First-principles data

## 35B₂O₃·57.1SiO₂·7.9P₂O₅ glass
r2SCAN with HSE06's shift results
remark: a learned potential made the glass
calculated Tauc gap: 7.899 eV
optical constant n at 633 nm: 1.483